compound	space group	case	method	remark	result	experiment
orthorhombic NbRuAu	Cmcm, No. 63	neutral gold monovacancy (V_Au), 36-atom supercell	HISS	-	DOS within ~0.4 eV of EF 0.312 states/eV per atom	-
Au4Cu2Zn3	C2/m	(010) surface, 5.7 Å film	HISS	doubtful	DOS within ~0.2 eV of EF 0.291 states/eV per atom	-
BaIrGe	P4/nmm	-	MACE-MPA-0 (machine-learned potential)	-	polycrystalline shear modulus in the Voigt-Reuss-Hill approximation 16.52 GPa; Hill-averaged Young's modulus 41.05 GPa; elastic constant C11 87.02 GPa; elastic constant C12 17.21 GPa; elastic constant C13 10.09 GPa; elastic constant C33 27.62 GPa	-
orthorhombic MgPdAg₄Au₂	Fmmm, No. 69	-	r2SCAN-L	-	DOS within ~0.4 eV of EF 0.326 states/eV per atom	-
tetragonal Fe₃PtPdNi₃	P4mm, No. 99	neutral nickel-on-platinum antisite defect (Ni_Pt), 32-atom host supercell, chemical potentials taken from the elemental phases	PET-OMat-S (machine-learned potential)	-	formation enthalpy 0.56 eV	-
orthorhombic La₃FeC₃	Cmcm, No. 63	(100) surface plane, d_slab = 8.6 Å	HSE03	-	calculated VBM–CBM gap 0.00 eV	-
orthorhombic zirconium diselenide (ZrSe₂)	Pca2₁, No. 29	(100) surface plane, d_slab = 6.7 Å	rev-vdW-DF2	-	calculated VBM–CBM gap 0.85 eV	bulk ZrSe2 (phase not stated): band gap = 1.2 eV (single crystal, 298 K, indirect, E perpendicular to c, optical transmission)
tetragonal Ga₂SnBi₂	I4/mmm, No. 139	(101) surface plane, d_slab = 11.2 Å	HLE17	-	electron work function 4.83 eV	-
monoclinic Sc₂Al₄As₅Se	C2, No. 5	-	AM05	doubtful: it includes the strain energy of another functional's geometry	ΔEf -0.59 eV/atom	-
ZrTi3C2	P-3m1	neutral Zr vacancy, 36-atom cell, from the pure elements	rev-vdW-DF2	doubtful: it includes the strain energy of another functional's geometry	formation enthalpy 4.86 eV	-
cubic Ca₃NTe	Pm-3m, No. 221	-	r²SCAN	-	DOS within ~0.4 eV of EF 0.366 states/eV per atom	-
orthorhombic Ti₂NbCo₃	Imma, No. 74	(001) surface plane, d_slab = 17.6 Å	MS-PBEl	-	DOS within ~0.2 eV of EF 0.760 states/eV per atom	-
monoclinic Nb₅In₂	C2/m, No. 12	(100) surface plane, d_slab = 14.9 Å	r²SCAN	-	mean nearest-neighbour distance 2.823 Å; film thickness t from the outermost nuclear positions 13.61 Å; minimum interatomic distance 2.704 Å	-
monoclinic La₃Pd₂Sn₄	C2/m, No. 12	-	r²SCAN	-	DOS within ~0.4 eV of EF 0.531 states/eV per atom	-
tetragonal Zr₂RuGe₂	P4/mbm, No. 127	(100) surface plane, d_slab = 6.4 Å	HSE06	-	calculated VBM–CBM gap 0.00 eV	-
orthorhombic Pt₄NiAl₄Co	Amm2, No. 38	-	r²SCAN	-	ΔEf -0.80 eV/atom	-
tetragonal LaYMg₄Cd₂	P4/mmm, No. 123	-	GAM	-	cell volume per atom 25.0 Å3/atom	-
monoclinic ordered PbS₀.₄Se₀.₆	C2/m, No. 12	neutral copper interstitial (Cuᵢ), 30-atom host supercell, chemical potentials taken from the elemental phases	PBEsol	-	formation enthalpy 1.26 eV	-
orthorhombic K₂TaNbO₆	Imm2, No. 44	-	optB88-vdW	doubtful	hole effective mass (harmonic mean over directions) 1.490 m_e	-
monoclinic NiAuTe₄	P2/m, No. 10	neutral hydrogen interstitial (Hᵢ), 24-atom supercell	r2SCAN+rVV10	-	DOS within ~0.4 eV of EF 0.475 states/eV per atom	-
cubic Ti₃Ga₂N	P4₁32, No. 213	neutral gallium monovacancy (V_Ga), 24-atom supercell	r2SCAN+SOC	-	DOS within ~0.4 eV of EF 0.798 states/eV per atom	-
orthorhombic V₅Ga₂Si	Fmmm, No. 69	-	PBEsol	-	DOS within ~0.4 eV of EF 0.616 states/eV per atom	-
tetragonal Zr₄Ta₄Rh	I4/mmm, No. 139	-	HSE06	-	DOS within ~0.4 eV of EF 0.914 states/eV per atom; ΔE_mix vs. I4/mmm Zr₈Rh and I4/mmm Ta₈Rh 196.5 meV atom⁻¹	-
monoclinic Ge₄Sn₄SeS₃Te₄	Pm, No. 6	-	PBEsol	-	mean S–neighbor distance (6 nearest neighbors) 2.862 Å; mean Se–neighbor distance (6 nearest neighbors) 2.969 Å	-
Ir3Co4	P-1	-	LDA	-	DOS within ~0.4 eV of EF 1.454 states/eV per atom; spin polarization near EF -2.83 %; largest on-site spin moment 1.180 μB	-
orthorhombic TaNiP	Pnma, No. 62	(100) surface plane, d_slab = 9.1 Å	HSE06	-	calculated VBM–CBM gap 0.00 eV	-
Cu7Al6	R-3m	Pd substituting for Cu (12-fold site), 1 in 28	HSE06	doubtful: it includes the strain energy of another functional's geometry	substitution energy -1.38 eV	-
orthorhombic ordered TiSi₀.₅Ge₁.₅	C222, No. 21	neutral germanium-on-silicon antisite defect (Ge_Si), 36-atom host supercell, chemical potentials taken from the elemental phases	r²SCAN	-	formation enthalpy 0.14 eV	-
rhombohedral MnPdTe₂	R3m, No. 160	2D sheet, 3L	rVV10	doubtful	electron work function 4.88 eV	-
AlB6N7	C2	neutral H interstitial, 56-atom cell	LDA	-	total magnetization of the cell 1 μB; largest on-site spin moment 0.141 μB	-
Hg2Zn3SeS2Te2	Cm	-	Stillinger-Weber (force field)	-	polycrystalline shear modulus in the Voigt-Reuss-Hill approximation 26.46 GPa; Hill-averaged Young's modulus 70.57 GPa; ω_max(Γ) of the simulation cell 419.8 cm^-1; ΔE_mix vs. Cm Hg₂Zn₃Se₃Te₂ and Cm Hg₂Zn₃S₃Te₂ -0.179 meV atom⁻¹; Poisson's ratio from the Hill-averaged bulk and shear moduli 0.334; speed of sound (longitudinal, polycrystalline) 4.063 km/s	-
cubic zirconium dodecaboride (ZrB₁₂)	Fm-3m, No. 225	(001) surface plane, d_slab = 3.7 Å	r²SCAN	-	mean nearest-neighbour distance 1.742 Å; film thickness t from the outermost nuclear positions 2.465 Å; minimum interatomic distance 1.647 Å	-